When the (11-20) surface of CdGePAs (No. 160) (film 8.1 angstroms in thickness) is calculated with r2SCAN, the specific surface energy is 0.28 J/m2.

When a (001) thin film of W (~14 Å thick, outermost W replaced by Mo) is calculated with PBE, the vacuum work function is 3.86 eV.

We ran PBE on Ga3Al2PSb3As (Cm) (remark: doubtful: the gap is so narrow that the bands may be inverted) and found that its direction-averaged hole mass mh (harmonic mean) is 0.071 mₑ.

We ran PBEsol on ScIn2GaN4 (No. 166) and found that its V/N is 11.4 Å3/atom.

When a neutral magnesium vacancy in spinel MgSc2S4 (28-atom supercell, elemental reference states) is calculated with r2SCAN, the formation energy is 6.04 eV.

We ran optB88-vdW on a neutral molybdenum vacancy in MoNbS4 (No. 187) (24-atom supercell) and found that its density of states within about 0.4 eV of the Fermi energy is 0.718 states/eV per atom.

We ran rigid-ion Morse (force field) on the (100) surface of SnO2 (No. 137) (film 7.2 angstroms in thickness) and found that its specific surface energy is 1.75 J/m2.

When the (010) surface of BeCd2SSe2 (No. 44) (film 12.3 angstroms in thickness) is calculated with PBEsol (remark: doubtful: it includes the strain energy of another functional's geometry), the specific surface energy is 0.39 J/m2.